single Mo adatom on freestanding graphene with a four-atom hole (one C and its three neighbours) passivated by one H per rim atom (6 rim atoms) by r2SCAN+rVV10 (remark: this method missed its lab check; may not be converged) => ETS (through-sheet penetration, free atom = 0) -1.24 eV, transition-state energy of through-layer migration, bulk molybdenum as reference 4.75 eV, transition-state energy of through-layer migration, adatom on the pristine layer as reference -0.94 eV
bare amorphous InGaZnO4, surface Zn atom (bonded to 3 O, and to Cl of the adsorbate; 1.6 Å below the adsorbate-free surface's top heavy atom; one of 2 alike) beside reacted MoO2Cl2 (split into ClMoO2 (on Ga and O) and Cl (on Zn)), coverage 0.86 per nm² by HSE06 ΔSCF on r2SCAN+rVV10 geometries (remark: its lab check passed, but had no case like this; one small patch, and a learned potential made the glass; its calibration, in a metal, may not carry over; other products may be lower) => Zn 2p3/2 XPS binding energy referred to the vacuum level of the surface before adsorption and calibrated to a single measured peak 1027.51 eV
amorphous GeS2, one He atom, at one cell's bottleneck, centred 2.38 Å from the nearest atom of the undisturbed glass, closest contact He to S 2.63 Å by r2SCAN+rVV10 (remark: a learned potential made the glass; a lower path may be missing) => hopping distance for the barrier crossing 6.4 Å, largest net atomic displacement in the glass network on barrier crossing 0.1 Å, barrier height of that single hop above the higher of its two minima, at coarser numerical settings 0.19 eV, single-hop migration barrier from the deeper site (coarser settings) 0.20 eV
a single Mo adatom on one layer of pseudomorphic Rh on Cu(111) by RPBE (remark: not checked against measurements; the added element's arrangement is assumed) => lowest hopping diffusion barrier 0.326 eV